Simulation summary

| Formula | Symmetry | Case | Theory | Remark | Result |
|---|---|---|---|---|---|
| unimolecular gas-phase decomposition of Cr(OH)2 to Cr(OH) + OH | - | - | PBE0-D3(BJ)//ωB97X-D3(BJ) | not checked against measurements | ΔE_diss(0 K) 3.97 eV |
| MgO | Fm-3m | under uniaxial tension along [110], all other stress components relaxed | r²SCAN | past the first instability in r2SCAN | strain energy at 32.5% tensile strain 482.1 meV per atom |
| dissociation step *CHCC → *CH + *C2 on the (10-15) facet of Ru | - | - | r2SCAN+rVV10//rev-vdW-DF2 | not checked against measurements | ΔE of reaction with adsorbates at infinite separation -0.72 eV |
| dissociative electron attachment to gas-phase Al(allyl) yielding allyl⁻ and Al | - | - | ωB97M-V//ωB97X-D3(BJ) | not checked against measurements | thermochemical threshold E_th(0 K) 2.26 eV |
| the reaction CCHCHCCHCHCHCO* → CHCHCHCCHCHC* + CO* on Rh(211) | - | - | harmonic transition-state theory on r2SCAN+rVV10//rev-vdW-DF2 | the same calculation in rev-vdW-DF2 missed its lab check on barriers; the slab's lower magnetic state isn't used | log10(k_1/s⁻¹), forward step, T = 200 °C 10.3; log10(k_1/s⁻¹), forward step, T = 300 °C 10.9; log10(k_1/s⁻¹), forward step, T = 400 °C 11.3; log10 of the reverse rate constant in s⁻¹ at 300 °C, per site at unit coverages -1.3 |
| cubic La2O3 | Ia-3 | Ge atom occupying a La lattice site, Wyckoff 8a site with 6 O neighbours, mean distance 2.45 Å, chemical potentials set to the elemental phases | rev-vdW-DF2 with HSE06 band edges | not checked against measurements | midgap formation energy 6.20 eV; thermodynamically stable charge state at E_F = E_VBM + E_g/2 1 e |
| one added water molecule (whole or as two hydroxyls) in amorphous In-Ga oxide (In:Ga = 1:2) | - | at a site beside a void where it rests at charge 0 as two hydroxyls, with O bonded to Ga at 1.86 Å, Ga at 2.09 Å, and O bonded to Ga at 1.89 Å, Ga at 2.07 Å | DD-PBE0 | a learned potential made the glass; not checked against measurements, and a related check on crystals missed; one site in one model; includes a lasting rearrangement of the glass | energy change on splitting the molecule into two hydroxyl groups -0.80 eV |
| the gas-phase dissociation CoCl2(NH2)⁺ → CoCl(NH2)⁺ + Cl | - | - | ωB97M-V//ωB97X-D3(BJ) | not checked against measurements; a ground state's spin is unsure | ΔE_diss(0 K) 1.59 eV |
| the intermediate in the aqueous cleavage of the Si-N bond of Si(OH)3-NHSi(OH)3 (a cluster model of silicon nitride) by HF with H3O⁺ | - | 3 further explicit waters, etchant at 1 mol/L, its parts already together, associative path; at this point: adduct | B3LYP-D4/C-PCM | - | r(Si–N_leaving) 1.995 Å; silicon–fluorine distance in the new bond 1.688 Å; entering group–reaction centre–leaving group bond angle 180 degrees |
| the aqueous equilibrium [Ru(H2O)6]²⁺ + SO4²⁻ ⇌ [Ru(SO4)(H2O)5] + H2O | - | ligand, in any protonation state: sulfate | r2SCAN-D4/SMD//B3LYP-D4 with 12 explicit outer waters | the same calculation in ωB97M-V/SMD missed its lab check; the method's mean absolute error on like measurements is 1.9 log units; a structure keeps a stray imaginary mode | log10 K_assoc at T = 25 °C 5.1 |
| the gas-phase dissociation GeBrI → GeBr + I | - | - | ωB97M-V//ωB97X-D3(BJ) | not checked against measurements | ΔE_diss(0 K) 2.61 eV |
| an isolated pair of neutral Cl and Ag atoms | - | lowest electronic state found, relative to the separate atoms | scalar-relativistic ωB97M-V | not checked against measurements | interaction energy at a separation of 0.6 Å 840.0 eV; interaction energy at a separation of 0.7 Å 507.4 eV; interaction energy at a separation of 0.8 Å 299.7 eV; interaction energy at a separation of 0.9 Å 179.6 eV; interaction energy at a separation of 1 Å 110.7 eV; interaction energy at a separation of 1.1 Å 69.97 eV |
| isolated F⁰–In⁰ atom pair | - | lowest-energy electronic solution found, head-on encounter, energy as E_CM | scalar-relativistic ωB97M-V | not checked against measurements | minimum internuclear distance at a collision energy of 1 eV 1.471 Å; minimum internuclear distance at a collision energy of 3 eV 1.427 Å; minimum internuclear distance at a collision energy of 10 eV 1.322 Å; minimum internuclear distance at a collision energy of 30 eV 1.163 Å; minimum internuclear distance at a collision energy of 100 eV 0.925 Å; minimum internuclear distance at a collision energy of 300 eV 0.693 Å |
| Ruddlesden-Popper Sr3Ti2O7 with Sr-site Ba substitution (x = 4/2 per formula unit) | - | lowest arrangement found, stress-free, space group Fmm2 | HSE06 on r2SCAN+rVV10 geometries | not checked against measurements | calculated bandgap 3.6 eV |
| Li and V co-doped wurtzite AlN (4.17% and 4.17% of cation sites, respectively) | - | zero stress, one Al44Li2V2N48 special quasirandom structure (SQS) | DFT-LDA | the same calculation in r2SCAN+rVV10 missed its lab check | kt² 9.1 % |
| zinc blende Ga0.75Sc0.25N with Gd on 2.08% of the cation sites | - | stress-free, one quasi-random Ga35Sc12GdN48 cell | r2SCAN+rVV10 | - | effective coordination number of nitrogen 3.9; mean interatomic distance from N to its bonded neighbors 1.985 Å |